formula, symmetry, case, functional, remark, result
gaseous SeCl(NHtBu), -, name: (tert-butylamido)chloroselenium, ωB97M-V//ωB97X-D3(BJ), the ion is at best metastable, energy change of the cation on relaxation from the neutral geometry -0.56 eV
"reaction Si(OSiH3)3-OH + HO2⁻ (aq, Si-O cleavage, anion O-O bond kept, SiO2 cluster model)", -, "with 3 extra explicit water molecules and 1 M etchant, via an associative route", LC-ωPBE-D3(BJ)/SMD//B3LYP-D4, this method missed its lab check, "log10 k (Eyring, per bond, k in s⁻¹, 25 °C, 1 M etchant) 0.1"
the gas-phase reaction Hf(CH3O)3Cp + SiH(OSiH3)3 → HfH(CH3O)3 + Si(OSiH3)3(cyclo[CHCHCHCHCH]), -, second reactant: a molecular model of a hydride; surface modeled: silica, PBE0-D3(BJ)//ωB97X-D3(BJ), "not checked against measurements; the saddle lies below the separated products; another of the model's groups binds in the highest saddle, which may lie too low", ΔH‡(298 K) relative to separated reactants on the singlet surface 90.6 kJ/mol
4H-SiC, P63mc, "C on Si's site next to vanadium (V, which isn't a vacancy) on Si's site, 4H polytype, charge 0, spin 1/2, on the quasi-cubic site of Si and the quasi-cubic site of Si, about C1 symmetry, nucleus: C with 4 C at 1.62 to 1.67 Å, part of the defect, 3.07 Å from the atom with the most spin", HSE, -, "carbon-13 contact hyperfine coupling 21.8 MHz; dipolar part of the ¹³C hyperfine interaction, (A∥ − A_iso)/2 1.68 MHz; spin-up minus spin-down electron count in the atom's Voronoi cell 0.013 electrons; s-orbital spin population in the atom's PAW sphere 0.003 electrons; atomic p spin population ρp (PAW sphere) 0.008 electrons"
otherwise H-covered Si(111), -, "band of the symmetric Si-H stretch of SiH3 bonded to Si (one mode per cell) at the reacting site after the step Si2H6(g) → Si2H5* + H* (at two neighbouring top atoms (bare Si and bare Si)), 1.2 nm² cell", GGA-PBEsol, "not checked against measurements; the product may have lower forms; rough, from few k-points", total in-plane IR intensity per cell (both components added) 12 km/mol
reaction Mo((CH3)3CN)2(N(CH3)2)2* → Mo((CH3)3CN)2(CH3NCH2)(N(CH3)2)* + H* on Mo(321) precovered with 1.8 (CH3)3CN per nm², -, slab cell with a surface area of 1.67 nm², RPBE//rev-vdW-DF2, "it may split as it lands; the reactant is unbound in this method, so this means little", activation barrier relative to the adsorbed reactant 2.06 eV
α-cristobalite SiO2(101) with 4.9 single Si-OH groups per nm², -, "reaction O-SiMe2Cl* + O3 → O-SiMeCl(OOOMe)* (oxidant's insertion; following O-H* + SiMe2Cl2 → O-SiMe2Cl* + HCl; the grafted Si is bonded to one O of the surface), in-plane supercell area 1.63 nm²", r2SCAN+rVV10, -, "ZPE(TS) − ZPE(adsorbed state) 0.00 eV; ZPE(TS) − ZPE(separated reactants) 0.01 eV; change in zero-point energy on adsorption, before reaction 0.01 eV; ZPE(product) − ZPE(separated reactants) 0.16 eV"
(210) surface of brookite (Pbca) TiO2, -, "long axis along a, Δμ_H2O = -1.0 eV relative to an isolated molecule's energy at 0 K, lowest-energy termination", r2SCAN+rVV10, not checked against measurements, water coverage 5.5 H2O per nm²
Ni(tmeda)Cl2 adsorbed on Al-terminated NiAl(100), -, tmeda: tetramethylethylenediamine, optB88-vdW//rev-vdW-DF2, "the same calculation in rev-vdW-DF2 missed its lab check; some starts fell apart, so it may be short-lived", "Ead (negative = bound) -5.31 eV; formation energy E_f with respect to solid nickel and gaseous CH4, NH3, HCl and H2 -0.44 eV"
amorphous InGaZnO4, -, "Ga atom (bonded to 4 O; 3.66 Å from the defect) at an O vacancy with one H 2.4 Å away (charge -1; as H on metal; the missing O was bonded to 3 In and 1 Ga; the metals nearest to the vacant site are Ga at 1.4 Å, In at 1.9 Å, In at 2.1 Å, In at 2.5 Å and Ga at 3.4 Å)", r²SCAN, "not checked against measurements; a learned potential made the glass; it may ionize in a larger cell; metals trap two of the electrons, and in HSE06 such forms are almost never as stable as charge +1; without the cell's charged background, about 0.2 eV higher per unit of positive charge; with the core hole its sign may differ", initial-state Ga 1s core-level binding energy shift relative to the Ga average in the defect-free film -0.35 eV; defect-induced initial-state shift in the Ga 1s binding energy of the same atom -0.26 eV
[Ce(C2H6O7P2)(H2O)6]⁺ dissolved in water, -, "capped square antiprismatic, doublet, ligand bound by 1 alcohol OH and 2 phosphoryl O, protonated at coordinated alcohol O and phosphoryl O ×2; ligand, in any protonation state: 1-hydroxyethane-1,1-diphosphonate", B3LYP-D4/C-PCM with no outer waters, -, r_min(Ce–O_phosphoryl) 2.451 Å; maximum Ce–O_phosphoryl distance 2.490 Å; Ce–OH bond length to the ligand's alcohol group 2.711 Å; shortest bond distance between cerium and an aqua ligand 2.598 Å; longest Ce–water bond distance 2.642 Å
amorphous In-Ga-Zn-O (In:Ga:Zn = 2:3:1), -, "Ga atom (bonded to 4 O; 2.65 Å from the defect) at an O vacancy (charge +2; the missing O was bonded to 2 In, 1 Ga and 1 Zn; nearest metals In at 2.0 Å, Zn at 2.0 Å, In at 2.4 Å, Ga at 2.6 Å and Ga at 3.6 Å)", HSE06 on r2SCAN geometries, such values missed their lab check; a learned potential made the glass, ⁷¹Ga quadrupolar coupling constant C_Q 13.4 MHz
reaction Rh(acac)(cod)* → Rh(cod)* + acac* on Rh(211) precovered with 7.9 NH per nm², -, "1.78 nm² cell, acac: acetylacetonate, cod: 1,5-cyclooctadiene", harmonic transition-state theory on rev-vdW-DF2, "this method missed its lab check on clean surfaces' barriers; any barrier to entering the layer is left out; may be too fast, as any rise to the separated fragments isn't counted", decadic logarithm of the reactive sticking coefficient at 300 °C in the absence of blocking by the layer -2.3
baddeleyite (ZrO2), -, "point defect Ir_{Zr}, charge +3, spin 2, about C1 symmetry, nucleus: Zr with 7 O at 2.04 to 2.26 Å, 3.23 Å from the atom with the most spin", r2SCAN on HSE06 geometries, not checked against measurements, ⁹¹Zr quadrupole coupling constant CQ 23.7 MHz
gaseous BCpCl2, -, name: dichloro(cyclopentadienyl)borane, binary-encounter-Bethe (BEB) theory on Hartree-Fock orbitals with an ωB97M-V threshold, this method missed its lab check, peak total electron-impact ionisation cross-section 18.1 Å²
gas-phase ligand exchange between TaBr5 and BCl3 to form TaBr4Cl and BBrCl2, -, -, PBE0-D3(BJ)//ωB97X-D3(BJ), not checked against measurements, enthalpy of the singlet transition state for step 1 of 2 relative to the separated reactants at 298 K -0.5 kJ/mol
"ZnO(10-10) (wurtzite), fluorinated, 11.9 F per square nanometre", -, "surface F atom (bonded to Zn, and to Ga of the adsorbate; 0.3 Å below the adsorbate-free surface's top heavy atom) beside reacted GaMe3 (split into C2H6Ga (on F and O) and CH3 (on Zn)), at a coverage of 0.75/nm²", r2SCAN ΔSCF on r2SCAN+rVV10 geometries, "its lab check passed, but had no case like this; the surface is metastable, as it has a lower form; other products may be lower", "F 1s binding energy (referenced to the vacuum level of the adsorbate-free surface, calibrated to one measured line) 691.32 eV"
β-Si3N4, -, "nearest-neighbor B_{Si}–Mg_{Si} pair, charge 0, spin 1/2, about C1 symmetry, nucleus: N with 1 N at 1.44 Å and 3 Si at 1.88 to 2.03 Å, 1.44 Å from the atom with the most spin", HSE, -, ¹⁴N Fermi contact hyperfine constant -2.76 MHz; nitrogen-14 anisotropic hyperfine parameter (A∥ − a)/2 3.35 MHz; CQ(¹⁴N) 3.93 MHz; EFG asymmetry parameter η 0.27; spin-up minus spin-down electron count in the atom's Voronoi cell 0.051 electrons; s-orbital spin population in the atom's PAW sphere -0.001 electrons
gaseous In(OMe)3, -, name: trimethoxoindium, binary-encounter-Bethe (BEB) theory on G0W0 levels//ωB97X-D3(BJ), not checked against measurements, electron ionization (EI) cross-section peak energy 84 eV
isolated slab with 6 metal-atom layers built from bulk P42/nmc HfO2 in the (001) orientation, -, "hkl for a 3.6 × 3.6 × 5.2 Å cell, ε_biax = +3%, bare", HSE06 on r2SCAN+rVV10 geometries, this method missed its lab check; it may have no barrier to the lower form; only metastable; the k-mesh can miss a band edge, ionization energy from the bulk VBM averaged over both surfaces 8.43 eV
In dangling bond (backed by two As and two O) near the Al2O3/In-terminated InAs(001) interface, -, "1.0 Å into the InAs from interface 1, the upper cation-terminated (001) face of InAs against Al2O3, total charge 0, reaction: In• + HF → In-F + H", LC-ωPBE, "one path at one site in one model; the released atom ends up bonded, not free; an end point may not be fully relaxed; may include a change elsewhere in the stack; the path dips below its start; the reactants have a lower arrangement; a carrier stays in the bands, so the reacting atoms have another charge; not checked against measurements", "Ea,fwd 0.47 eV; ΔE_rxn -0.01 eV"
gas-phase ion-pair formation e⁻ + WO2(NMe2)2 → WO2(NMe2)⁻ + NMe2⁺ (rearranged) + e⁻, -, -, r2SCAN-D4//ωB97X-D3(BJ), not checked against measurements, thermodynamic threshold (T = 0 K) 8.15 eV
the reaction SiH3I* → SiH3* + I* on Si/Ti-terminated C54-TiSi2(131) (axes a < b < c), -, -, optB88-vdW//rev-vdW-DF2, not checked against measurements, reaction energy for separately adsorbed reactants and products -1.10 eV
amorphous gallium zinc oxide with an atomic Ga:Zn ratio of 1:1, -, "Zn atom (neighbours O at 1.92, 2.09 and 2.27 Å; nearest metal Zn at 2.65 Å; 3.43 Å from the defect) with the most spin in its sphere at an O vacancy holding one H (charge 0; as H on metal; the missing O was bonded to 2 Ga and 1 Zn; nearest metals Ga at 1.9 Å, Ga at 2.0 Å, Zn at 3.4 Å, Ga at 3.7 Å and Ga at 3.7 Å)", LAK on r2SCAN geometries, not checked against measurements; a learned potential made the glass; the isotropic part lacks core polarization; this form is never the stable one in HSE06, isotropic ⁶⁷Zn hyperfine coupling constant 736 MHz; ⁶⁷Zn hyperfine coupling Axx (smallest-magnitude principal value) 724 MHz; ⁶⁷Zn hyperfine coupling Ayy (intermediate-magnitude principal value) 725 MHz; ⁶⁷Zn hyperfine coupling Azz (largest-magnitude principal value) 759 MHz